DFT results

Q: What does r²SCAN give for CsKS2 (P-62m) (remark: doubtful)?
A: The hole effective mass (harmonic mean over directions) is 2.929 mₑ.

Q: What does mBJ give for Si3CO8 (C2, no. 5) (remark: doubtful)?
A: The hole effective mass (harmonic mean over directions) is 7.418 mₑ.

Task: estimate the SCAN result for K2CdGeS4 (I-42m, no. 121) (remark: doubtful).
Answer: hole effective mass (harmonic mean over directions) 0.968 mₑ

Task: estimate the SG4 result for a freestanding sheet of TlAsS2 (P-1, no. 2) (1 layer).
Answer: hole effective mass (harmonic mean over directions) 3.736 mₑ

Q: What does HSE06 give for ordered Cd0.5Zn0.5Si0.5Ge0.5As2 (I-4, no. 82)?
A: The hole effective mass (harmonic mean over directions) is 0.163 mₑ and the ΔE_mix vs. I-4 CdZnSi2As4 and I-4 CdZnGe2As4 is 2.090 meV/atom.

Q: What does rVV10 give for a freestanding sheet of MoSSe (R3m, no. 160) (4 layers)?
A: The hole effective mass (harmonic mean over directions) is 0.754 mₑ.

Q: What does PBEsol give for CsNa2F3 (Immm, no. 71) (remark: doubtful)?
A: The hole effective mass (harmonic mean over directions) is 2.393 mₑ.

Q: What does rVV10 give for ordered MoS0.5Te0.75Se0.75 (Pm, no. 6)?
A: The hole effective mass (harmonic mean over directions) is 1.200 mₑ, the G_Hill is 30.24 GPa, the modulus of elasticity (Hill average) is 74.93 GPa, the ω_max(Γ) of the simulation cell is 369.7 cm-1, the ΔE_mix vs. Pmn21 Mo2STe3 and Pmn21 Mo2SSe3 is 15.96 meV/atom and the isotropic Poisson ratio (VRH) is 0.239.

Q: What does r²SCAN give for CsHF2 (C2/m, no. 12) (remark: doubtful)?
A: The hole effective mass (harmonic mean over directions) is 3.769 mₑ.

Task: estimate the PBEsol result for RbNbO3 (R3m, no. 160) (remark: doubtful).
Answer: hole effective mass (harmonic mean over directions) 1.710 mₑ

Task: estimate the PBEsol result for ordered ZnAl0.75In0.25NO (P1, no. 1).
Answer: hole effective mass (harmonic mean over directions) 1.562 mₑ, median optical transition energy 7.459 eV and ΔE_mix vs. Pca21 ZnAlNO and Pca21 ZnInNO 14.45 meV/atom

Q: What does LDA give for RbHgBr3 (C2/m, no. 12)?
A: The hole effective mass (harmonic mean over directions) is 1.082 mₑ.

Task: estimate the r²SCAN result for ordered Zn0.5Hg1.5V2O7 (C2, no. 5) (remark: doubtful).
Answer: hole effective mass (harmonic mean over directions) 3.048 mₑ

Task: estimate the LDA (VWN) result for a freestanding sheet of ZrSe2 (P6_3mc, no. 186) (2 layers).
Answer: hole effective mass (harmonic mean over directions) 0.167 mₑ

Task: estimate the LDA result for Zr2Pt3Se10 (C2/m).
Answer: hole effective mass (harmonic mean over directions) 1.337 mₑ

Q: What does PBEsol give for ordered PbSe0.25Te0.75 (P-1, no. 2) (remark: doubtful)?
A: The hole effective mass (harmonic mean over directions) is 0.097 mₑ.